First-principles data

| compound | symmetry | case | theory | remark | result |
|---|---|---|---|---|---|
| gaseous Si(SiH3)(OMe)3 | - | - | PBE0-D3(BJ) | - | μ 1.43 D; HOMO energy, E_HOMO -7.67 eV; calculated ε_LUMO − ε_HOMO 7.46 eV; ZPE 402.8 kJ/mol; S°(298 K) 487 J/(mol K); wavenumber of the strongest IR-active mode in the harmonic approximation 1140 1/cm |
| zinc-blende InP | F-43m | Pb on In's site, charge +1, no free-carrier scattering, 1e20 defects/cm³ | PBEsol (partly with r2SCAN force constants) + T-matrix and Boltzmann transport | the same calculation in r2SCAN missed its lab check on dopants that give free carriers; the defect's scattering is probably a little low | lattice thermal conductivity at 300 K with defect scattering from force-constant changes only 44.1 W/(m K) |
| AgMo₆S₈ | R-3 | r2SCAN structure | PBEsol + Boltzmann transport with a constant relaxation time | the same calculation in r2SCAN missed its lab check on Hall coefficients for a constant mean free path | weak-field ordinary Hall coefficient at 295 K with the magnetic field along the a axis -1.70 ×10⁻¹⁰ m³/C; low-field ordinary Hall coefficient RH at 295 K for B ∥ c -1.33 ×10⁻¹⁰ m³/C; orientationally averaged weak-field ordinary Hall coefficient at 295 K -1.57 ×10⁻¹⁰ m³/C |
| 4H-silicon carbide | - | Mo substituting for C, on the 2b site with 4 Si neighbours at a mean 1.88 Å | DD-RSH-CAM | less sure for a partly filled d or f shell | (0/-) acceptor level above the valence band 3.12 eV; (0/-) acceptor level below the conduction band 0.22 eV |